Within r²SCAN, BaSrZr<sub>2</sub>O<sub>6</sub> (P4/mmm, #123) is found to have a mean electron effective mass of 0.51 m_e.